Simulation summary

## dhcp aluminium (0001), 11.7 Å thick
PW91 results
surface energy γ: 0.8 J/m2
observed: Al (Fm-3m): mean surface energy = 1.14 J/m² (at 23-32% of melting temperature, possibly oxidized surface, void annealing)

## orthorhombic platinum monosilicide (100), 8.4 Å thick
PET-OMat-S (machine-learned potential) results
surface energy γ: 1.3 J/m2

## PtSeTe (P3m1), (11-20) surface, 9.8 Å film
PET-OMat-S (machine-learned potential) results
surface energy γ: 0.8 J/m2

## TiCuAl₂ (110) (P4/mmm), 4.0 Å thick
PET-MAD-S 1.6 (machine-learned potential) results
surface energy γ: 1.6 J/m2

## zinc-blende cobalt mononitride (110), 6.0 Å thick
vdW-DF-cx results
remark: doubtful: it includes the strain energy of another functional's geometry
surface energy γ: 1.8 J/m2

## ordered Mg₀.₅Zn₀.₅O (100) (Pmn2₁), 9.8 Å thick
GGA-PBEsol results
surface energy γ: 1.2 J/m2

## CdO (Fm-3m), (001) surface, 14.1 Å film
GGA-PBEsol results
surface energy γ: 0.7 J/m2
observed: CdO (Fm-3m): mean surface energy = 0.5 J/m² (rough surface enthalpy from heat of dissolution of powder, heat of solution calorimetry)

## KSbS₂ (001) (C2/c), 14.6 Å thick
r²SCAN results
surface energy γ: 0.2 J/m2

## PbSnSSe (11-20) (R3m), 6.3 Å thick
DFT-LDA results
remark: doubtful: it includes the strain energy of another functional's geometry
surface energy γ: 0.6 J/m2

## Sr₂AgAuBi₂ (11-20) (P-6m2), 7.4 Å thick
PET-OMAD-S (machine-learned potential) results
surface energy γ: 0.7 J/m2

## ordered CuIn₀.₅Al₀.₅O₂ (11-20) (P-3m1), 4.6 Å thick
MACE-MPA-0 (machine-learned potential) results
surface energy γ: 0.9 J/m2

## indium monobismuthide (110) (F-43m), 11.8 Å thick
DFT-LDA results
surface energy γ: 0.4 J/m2

## CdHgTe2 (P3m1), (11-20) surface, 4.7 Å film
MACE-MPA-0 (machine-learned potential) results
surface energy γ: 0.1 J/m2

## ordered Hg₀.₅Zn₀.₅Se₀.₅Te₀.₅ (11-20) (R3m), 4.3 Å thick
DFT-LDA results
remark: doubtful: it includes the strain energy of another functional's geometry
surface energy γ: 0.3 J/m2

## Ag₃Cd (0001) (P6₃/mmc), 7.1 Å thick
GGA-PBE results
remark: doubtful: it includes the strain energy of another functional's geometry
surface energy γ: 0.6 J/m2

## Ni₂Cu₃ (001) (C2/m), 8.0 Å thick
EAM (force field) results
surface energy γ: 2.1 J/m2

## rock-salt caesium chloride (001) (Fm-3m), 13.8 Å thick
GGA-PBE results
surface energy γ: 0.1 J/m2

## MgY2C2 (P-6m2), (11-20) surface, 7.5 Å film
DFT-LDA results
remark: doubtful: it includes the strain energy of another functional's geometry
surface energy γ: 1.4 J/m2

## Ta₃Ge₄Si₂ (001) (C2), 20.0 Å thick
optB88-vdW results
remark: doubtful: it includes the strain energy of another functional's geometry
surface energy γ: 2.0 J/m2

## Hg2Zn3S4Se (R3m), (11-20) surface, 7.9 Å film
GGA-PBE results
remark: doubtful: it includes the strain energy of another functional's geometry
surface energy γ: 0.3 J/m2

## NiAs-type CrTe (P63/mmc), (11-20) surface, 6.1 Å film
r²SCAN results
remark: doubtful: it includes the strain energy of another functional's geometry
surface energy γ: 0.5 J/m2

## Zn₂Al₅ (100) (C2/m), 9.4 Å thick
GGA-PBE results
surface energy γ: 0.8 J/m2

## Ge₄Si₃C (11-20) (R3m), 9.4 Å thick
GGA-PBEsol results
surface energy γ: 0.7 J/m2

## Cu₃Zn (110) (Pmmm), 8.4 Å thick
GGA-PBE results
remark: doubtful: it includes the strain energy of another functional's geometry
surface energy γ: 1.5 J/m2